Computed values

When B₄Ca₂CoIr₂Rh₂ in Fmmm, No. 69 is calculated with DFT-r2SCAN, the dNN(Co–B) is 2.02 Å, the dNN(Rh–B) is 2.14 Å, the dNN(Ir–B) is 2.18 Å and the dNN(Ca–B) is 2.97 Å.

When Hf₄Se in I4̄2d, No. 122 is calculated with DFT-r2SCAN, the dNN(Hf–Se) is 2.69 Å.

We ran DFT-r2SCAN on Pu3Al in Pm-3m and found that its dNN(Pu–Al) is 3.28 Å and its minimum Pu–Pu interatomic distance is 3.28 Å.

We ran DFT-r2SCAN on In₄IrRhSr₂ in Amm2, No. 38 and found that its dNN(Ir–In) is 2.78 Å, its dNN(Rh–In) is 2.78 Å, its dNN(Sr–Rh) is 3.02 Å and its dNN(Sr–Ir) is 3.05 Å.

When F₆NiRbSc in Imma, No. 74 is calculated with r2SCAN+U, the dNN(Ni–F) is 1.96 Å, the dNN(Sc–F) is 2.00 Å and the dNN(Rb–F) is 2.81 Å.

When DyZn₁₂ in I4/mmm, No. 139 is calculated with DFT-r2SCAN, the minimum Zn–Zn interatomic distance is 2.55 Å and the dNN(Dy–Zn) is 3.10 Å.

We ran DFT-r2SCAN on MoNb₁₅O₄₁ in C2, No. 5 and found that its dNN(Mo–O) is 1.76 Å and its dNN(Nb–O) is 1.79 Å.

When ScHf5Fe4 in P4/mmm is calculated with DFT-r2SCAN, the dNN(Hf–Fe) is 2.69 Å and the minimum Sc–Sc interatomic distance is 3.14 Å.

We ran DFT-r2SCAN on Nb₃O₉Th in P2₁/m, No. 11 and found that its dNN(Nb–O) is 1.80 Å and its dNN(Th–O) is 2.38 Å.

We ran DFT-r2SCAN on AuPd₃Sr₃ in C2/m, No. 12 and found that its minimum Pd–Pd interatomic distance is 2.60 Å, its dNN(Pd–Au) is 2.65 Å, its dNN(Sr–Pd) is 3.19 Å and its dNN(Sr–Au) is 3.21 Å.

We ran r2SCAN+rVV10 on As₂P in C2/m, No. 12 and found that its dNN(As–P) is 2.36 Å.

We ran r2SCAN+rVV10 on Tl2InAlTe4 in C2 and found that its dNN(Al–Te) is 2.63 Å, its dNN(In–Te) is 2.81 Å and its dNN(Tl–Te) is 3.28 Å.

We ran r2SCAN+rVV10 on ClGeI₃ in Pmn2₁, No. 31 and found that its dNN(Ge–Cl) is 2.15 Å and its dNN(Ge–I) is 2.51 Å.

We ran r2SCAN+U on Cu₄Fe₂O₁₅Sr₄Y₂ in Fmmm, No. 69 and found that its dNN(Fe–O) is 1.81 Å, its dNN(Cu–O) is 1.93 Å, its dNN(Y–O) is 2.33 Å and its dNN(Sr–O) is 2.59 Å.

When GeHfNb in Pnma, No. 62 is calculated with DFT-r2SCAN, the dNN(Nb–Ge) is 2.64 Å and the dNN(Hf–Ge) is 2.78 Å.

When C₄H₁₈Cl₆Hg₃N₂O₂S₂ in P1̄, No. 2 is calculated with r2SCAN+rVV10, the dNN(H–O) is 0.98 Å, the dNN(N–H) is 1.03 Å, the dNN(H–C) is 1.09 Å, the dNN(C–S) is 1.83 Å, the dNN(H–Cl) is 2.18 Å and the dNN(Hg–Cl) is 2.41 Å.

When In5SnBi2 in Pbam is calculated with r2SCAN+rVV10, the minimum In–In interatomic distance is 3.28 Å, the dNN(In–Sn) is 3.28 Å and the dNN(In–Bi) is 3.29 Å.

We ran r2SCAN+U on SrMn₄Cm₃O₁₂ in Pm, No. 6 and found that its dNN(Mn–O) is 1.96 Å, its dNN(Cm–O) is 2.36 Å and its dNN(Sr–O) is 2.46 Å.

We ran r2SCAN+U on BrCs₂F₆W in C2/m, No. 12 and found that its dNN(W–F) is 1.89 Å, its dNN(Cs–F) is 3.18 Å and its dNN(Cs–Br) is 3.67 Å.

When N₃NbTi₂ in Immm, No. 71 is calculated with DFT-r2SCAN, the dNN(Ti–N) is 2.11 Å and the dNN(Nb–N) is 2.15 Å.

When Ag₂Mg₈Ni in C2/m, No. 12 is calculated with DFT-r2SCAN, the dNN(Mg–Ni) is 2.58 Å and the dNN(Mg–Ag) is 2.81 Å.

We ran DFT-r2SCAN on Cs₂F₁₂Hg₃Y in R3̄m, No. 166 and found that its dNN(Y–F) is 2.17 Å, its dNN(Hg–F) is 2.19 Å and its dNN(Cs–F) is 3.05 Å.

We ran DFT-r2SCAN on AuBa₃Pt in Cmmm, No. 65 and found that its dNN(Ba–Pt) is 3.08 Å and its dNN(Ba–Au) is 3.24 Å.

When Se₄SnSr₂ in P2₁/m, No. 11 is calculated with r2SCAN+rVV10, the dNN(Sn–Se) is 2.50 Å and the dNN(Sr–Se) is 3.11 Å.